Calculated properties

Compound	Case	Theory	Remark	IE_v [eV]	Adiabatic ionisation energy [eV]	VEA [eV]	EA_adiab [eV]	Anion vertical detachment energy [eV]
gaseous OsBr2	name: osmium dibromide	CCSD(T)//ωB97X-D3(BJ)	not checked against measurements	9.02	9.01	2.80	2.85	2.89